DFT results

At the PBE0-D3(BJ)//ωB97X-D3(BJ) level, the reaction AgCl(PH3)(g) → Ag(PH3)(g) + Cl(g) (remark: not checked against measurements) shows a bond dissociation energy at 0 K of 4.26 eV.
According to ωB97M-V without VV10//ωB97X-D3(BJ), gaseous NiCl2 (name: nickel dichloride) (remark: not checked against measurements) has a mean static electronic polarizability volume α′ of 8.27 Å3.
At the optB88-vdW//r2SCAN+rVV10 level, the reaction C6H13S* + H2 → HexSH + H* at a full inhibitor layer of hexanethiol (bound by HexSH → C6H13S* + ½ H2; 6.1 per nm²) on clean Cu(111) surface (1.48 nm² cell) (remark: r2SCAN+rVV10 missed its lab check on layers' densities and losses; a higher saddle may lie on the way) shows a saddle-point energy relative to the isolated reactants of 1.22 eV and a highest energy barrier from a minimum lying on the path itself of 0.85 eV.
According to rev-vdW-DF2, the reaction CCHCHC* → CCHCC* + H* on W(110) has a stretched C-H bond length in the TS geometry (bond breaking) of 1.41 Å, a magnitude of the imaginary frequency at the transition state in the rigid-slab approximation of 696 cm⁻¹, a q_Bader(ads) at the TS of -2.17 e and a change in forward activation energy on including zero-point energy of -0.14 eV.